Calculated properties

We ran r2SCAN+rVV10 on the reaction O-SiH2(NHtBu)* + H → O-SiH2* + tBuNH2 (ligand's removal by a hydrogen atom; following O-H* + SiH2(NHtBu)2 → O-SiH2(NHtBu)* + tBuNH2; the grafted Si is bonded to one O of the surface) on α-cristobalite SiO2(101) surface with a single-silanol density of 4.9 nm⁻² (in-plane supercell area 1.63 nm²) (remark: the saddle covers only part of the step) and found that its H-N distance at the transition state (a bond that the reaction forms) is 1.30 Å, its Si-N distance at the transition state (a bond that the reaction breaks) is 1.79 Å and its lower bound on the transition state's imaginary frequency is 706 cm-1.